Computed values

| compound | case | method | remark | Cl-Mo bond distance [angstrom] | chlorine–titanium bond distance to the surface [angstrom] | vertical distance above the highest heavy atom of the adsorbate-free surface [angstrom] |
|---|---|---|---|---|---|---|
| clean C54-TiSi$_{2}$(001) | Cl atom (in Cl3Mo; bonded to Mo, and to Ti of the surface; one of 2 alike) of reacted MoCl5 (split into Cl3Mo (on Si and Ti) and 2 × Cl (on Ti)), at a coverage of 0.64/nm² | r2SCAN+rVV10 | the thin slab distorts; the surface is metastable, as it has a lower form; may be in another magnetic state; other products may be lower | 2.44 | 2.36 | 2.4 |